Calculated properties

compound & space group & system & theory & remark & diffusion barrier at -1.5% volume change under isotropic (hydrostatic) strain [eV] & diffusion barrier at +1.5% volume change under isotropic (hydrostatic) strain [eV] & migration energy at -2% biaxial strain in the (001) plane [eV] & E$_{m}$ under [100] uniaxial stress at -1% strain [eV] & E$_{m}$ under [100] uniaxial stress at +1% strain [eV] \\
\hline
HfO2 & Pca21 & Ag migration by the interstitial mechanism, path: the lowest for long-range travel along one line, charge 0 & r2SCAN & a rival form or path lies close; the supercell may bias an open shell's anisotropy; not checked against measurements & 1.214 & 1.097 & 1.517 & 1.203 & 1.106 \\